CsLaPb2O6 [P4/mmm] was studied in SevenNet-0 (machine-learned potential), where its formation energy from the elements equals -1.6 eV per atom.
Ir2CoRuSi2 [P3m1, No. 156] was studied in DFT-PBEsol, where its formation energy from the elements equals -0.4 eV per atom.
Hf3Fe4Sn [R-3m, No. 166] was studied in r²SCAN+rVV10, where its formation energy from the elements equals -0.1 eV per atom.
Within DFT (LDA), V2ZrCo3 [P4/mmm, No. 123] is found to have a formation energy from the elements of -0.2 eV per atom.
CrIr2Ni9 [P4/mmm, No. 123] was studied in DFT-r2SCAN, where its formation energy from the elements equals 0.0 eV per atom.
Ti3VC2P2 [P-6m2, No. 187] (P-6m2 order with 15% unlike pairs) was studied in PET-OMat-S (machine-learned potential), where its formation energy from the elements equals -1.0 eV per atom.
K2TeI2Br2 [P42/mnm, No. 136] was studied in DFT-PBEsol, where its formation energy from the elements equals -1.1 eV per atom.
Fe2Co3Ga [P-3m1, No. 164] was studied in DFT-PBEsol, where its formation energy from the elements equals -0.2 eV per atom.
Within PET-OMat-S (machine-learned potential), Mn4NbGa3 [I4/mmm, No. 139] is found to have a formation energy from the elements of -0.1 eV per atom.
Within MS-B86bl, BiCoO3 [R3m, No. 160] (remark: doubtful: it includes the strain energy of another functional's geometry) is found to have a formation energy from the elements of -0.9 eV per atom.
In5GaP3Sb3 [P3m1] was studied in SCAN+rVV10, where its formation energy from the elements equals -0.1 eV per atom.
Hf3ZrS5Se3 [P3m1, No. 156] was studied in DFT (LDA) (remark: doubtful: it includes the strain energy of another functional's geometry), where its formation energy from the elements equals -1.6 eV per atom.
Y6AgIn5 [Cmmm, No. 65] was studied in MACE-MPA-0 (machine-learned potential), where its formation energy from the elements equals -0.5 eV per atom.
CaNb2O5 [Pmmn, No. 59] was studied in DFT-PBEsol, where its formation energy from the elements equals -2.7 eV per atom.
Within r²SCAN+rVV10, Hf3Ti3CoSeS [P-6, No. 174] is found to have a formation energy from the elements of -0.8 eV per atom.
Lu3As2Se [P-3m1, No. 164] was studied in DFT-HSE06 (remark: doubtful: it includes the strain energy of another functional's geometry), where its formation energy from the elements equals -1.8 eV per atom.